DFT results

Task: estimate the N12 result for ZnCu2Mg4(0001) (R-3m) (21.1 Å thick layer).
Answer: theoretical band gap 0.0 eV

Task: estimate the r²SCAN result for Cs2Br2ClF3 (P3m1).
Answer: theoretical band gap 3.2 eV

Task: estimate the HSE06 result for RbHS(100) (Cmcm) (7.3 Å thick layer).
Answer: theoretical band gap 3.8 eV

Q: What does LDA give for the (010) surface of Ga2AlBAs4 (Cm) (3.8 Å film)?
A: The theoretical band gap is 1.6 eV.

Task: estimate the r²SCAN result for Mn2B(101) (I4/mcm) (6.3 Å thick layer) (remark: doubtful).
Answer: theoretical band gap 0.0 eV
Experiment gives bulk Mn2B (phase not stated) a band gap of 0 eV (a metal, no gap).

Task: estimate the HSE06 result for the (100) surface of Ag3SiTe4 (I-42m) (12.3 Å film).
Answer: theoretical band gap 0.5 eV

Q: What does HSE06 give for MgSrGe3(001) (Cmcm) (4.0 Å thick layer)?
A: The theoretical band gap is 0.0 eV.

Q: What does r2SCAN+rVV10 give for ordered ZrI0.5Cl0.5Br2 (Amm2) (remark: doubtful: the cells may differ in a second way, such as a distortion that only some of them made, so their differences needn't come from the stated change)?
A: The theoretical band gap is 0.3 eV.

Task: estimate the GAM result for a film with its surfaces parallel to the (010) planes of AuYSrSe3 (around 8 Å in thickness, indices relative to the ordered structure's axes, outermost Se exchanged for S).
Answer: theoretical band gap 2.1 eV

Q: What does HSE06 give for AlGa4N2P3(11-20) (R3m) (7.2 Å thick layer)?
A: The theoretical band gap is 2.0 eV.

Task: estimate the LDA result for a film with its surfaces parallel to the (110) planes of SrSiAs2 (ca. 10 Å thick, in the ordered crystal's own setting).
Answer: theoretical band gap 1.1 eV

Task: estimate the PBEsol+DMFT result for V3C2 (R-3c).
Answer: theoretical band gap 0.0 eV

Q: What does PBEsol give for IrB2(100) (Pmmn) (6.3 Å thick layer)?
A: The theoretical band gap is 0.0 eV.

Task: estimate the PBEsol+DMFT result for FeMoTa2 (Fm-3m).
Answer: theoretical band gap 0.0 eV

Q: What does HSE06 give for Au3Pt(11-20) (R-3m) (4.3 Å thick layer)?
A: The theoretical band gap is 0.0 eV.

Q: What does HSE06 give for AlCu2Ni(100) (I-4m2) (5.4 Å thick layer)?
A: The theoretical band gap is 0.0 eV.

Q: What does HSE06 give for Lu2Y3LaN6 (C2)?
A: The theoretical band gap is 1.0 eV.

Q: What does r²SCAN give for SnNbTa (I4mm)?
A: The theoretical band gap is 0.0 eV.

Task: estimate the r²SCAN result for a film with its surfaces parallel to the (110) planes of Cr3V5 (approximately 8 Å thick, with Mo on the outermost Cr sites).
Answer: theoretical band gap 0.0 eV

Q: What does PBEsol give for CuAg8(001) (P-1) (6.1 Å thick layer)?
A: The theoretical band gap is 0.0 eV.

Task: estimate the PBEsol result for RbGaP (C2/m).
Answer: theoretical band gap 0.5 eV

Q: What does HISS give for a film with its surfaces parallel to the (001) planes of IrBaAs2 (around 11 Å in thickness, indices relative to the ordered structure's axes, outermost Ir exchanged for Co)?
A: The theoretical band gap is 0.0 eV.

Q: What does HISS give for NiMg4O5(100) (C2/m) (12.8 Å thick layer)?
A: The theoretical band gap is 1.0 eV.

Task: estimate the HSE06 result for Li2NaSb(110) (Fm-3m) (7.2 Å thick layer).
Answer: theoretical band gap 0.9 eV